| crystal | space group | system | functional | remark | result |
|---|---|---|---|---|---|
| NiCo3RuSi10 | Cm | under 8 GPa pressure | GGA-PBEsol | doubtful: the cells may differ in a second way, such as a distortion that only some of them made, so their differences needn't come from the stated change | DOS within ~0.4 eV of EF 0.281 states/eV per atom |
| VMoSe4 | Pc | at the lattice parameters of ZrVSe4 | GGA-PBE | - | DOS within ~0.4 eV of EF 0.742 states/eV per atom; spin polarization near the Fermi level 30.83 %; maximum local spin moment 1.607 μ_B |